SnO in Pca2₁ by r2SCAN and r2SCAN+rVV10 (remark: signs depend on the cell's orientation) -> electronic part of the linear electro-optic coefficient r23 -0.02 pm/V, electronic part of the linear electro-optic coefficient r33 -1.06 pm/V, electronic part of the linear electro-optic coefficient r13 0.17 pm/V, electronic part of the linear electro-optic coefficient r42 -0.02 pm/V, electronic part of the linear electro-optic coefficient r51 0.17 pm/V
LaPdBi in F4̄3m by r2SCAN and r2SCAN+rVV10 (remark: signs depend on the cell's orientation) -> electronic part of the linear electro-optic coefficient r41 6.06 pm/V
MoTe₂ in P6̄m2 by r2SCAN and r2SCAN+rVV10 (remark: signs depend on the cell's orientation) -> electronic part of the linear electro-optic coefficient r22 0.10 pm/V
chalcopyrite CuBS₂ by r²SCAN (remark: signs depend on the cell's orientation) -> electronic part of the linear electro-optic coefficient r41 -0.49 pm/V, electronic part of the linear electro-optic coefficient r63 -0.48 pm/V
AlSiAsS in P3m1 by r2SCAN and r2SCAN+rVV10 (remark: signs depend on the cell's orientation) -> electronic part of the linear electro-optic coefficient r33 2.40 pm/V, electronic part of the linear electro-optic coefficient r51 -0.82 pm/V, electronic part of the linear electro-optic coefficient r22 -0.88 pm/V, electronic part of the linear electro-optic coefficient r13 -0.53 pm/V
wurtzite AlSb by r2SCAN and r2SCAN+rVV10 (remark: signs depend on the cell's orientation) -> electronic part of the linear electro-optic coefficient r33 -2.74 pm/V, electronic part of the linear electro-optic coefficient r13 0.93 pm/V, electronic part of the linear electro-optic coefficient r51 0.89 pm/V
Ga₈As₇P in F4̄3m by r²SCAN (remark: signs depend on the cell's orientation) -> electronic part of the linear electro-optic coefficient r41 3.05 pm/V
GaSiAsSe in P3m1 by r2SCAN and r2SCAN+rVV10 (remark: signs depend on the cell's orientation) -> electronic part of the linear electro-optic coefficient r51 -0.23 pm/V, electronic part of the linear electro-optic coefficient r13 -0.16 pm/V, electronic part of the linear electro-optic coefficient r22 -0.19 pm/V, electronic part of the linear electro-optic coefficient r33 0.67 pm/V
In₂S₃ in Cm by r2SCAN and r2SCAN+rVV10 (remark: signs depend on the cell's orientation) -> electronic part of the linear electro-optic coefficient r62 0.01 pm/V, electronic part of the linear electro-optic coefficient r11 -0.39 pm/V, electronic part of the linear electro-optic coefficient r21 0.01 pm/V, electronic part of the linear electro-optic coefficient r31 1.84 pm/V, electronic part of the linear electro-optic coefficient r53 1.56 pm/V, electronic part of the linear electro-optic coefficient r23 0.55 pm/V
BaCu₂SiSeS₃ in P1 by r²SCAN (remark: signs depend on the cell's orientation) -> electronic part of the linear electro-optic coefficient r32 1.96 pm/V, electronic part of the linear electro-optic coefficient r22 -1.80 pm/V, electronic part of the linear electro-optic coefficient r53 0.89 pm/V, electronic part of the linear electro-optic coefficient r43 1.51 pm/V, electronic part of the linear electro-optic coefficient r31 1.11 pm/V, electronic part of the linear electro-optic coefficient r61 -0.96 pm/V
W₂MoSe₄S₂ in P3m1 by r2SCAN and r2SCAN+rVV10 (remark: signs depend on the cell's orientation) -> electronic part of the linear electro-optic coefficient r33 0.87 pm/V, electronic part of the linear electro-optic coefficient r22 0.12 pm/V, electronic part of the linear electro-optic coefficient r51 -0.10 pm/V, electronic part of the linear electro-optic coefficient r13 -0.04 pm/V
La₄Zr₃O₁₂ in P1 by r²SCAN (remark: signs depend on the cell's orientation) -> electronic part of the linear electro-optic coefficient r11 0.31 pm/V, electronic part of the linear electro-optic coefficient r13 -0.13 pm/V, electronic part of the linear electro-optic coefficient r23 0.00 pm/V, electronic part of the linear electro-optic coefficient r21 0.11 pm/V, electronic part of the linear electro-optic coefficient r12 0.08 pm/V, electronic part of the linear electro-optic coefficient r31 -0.02 pm/V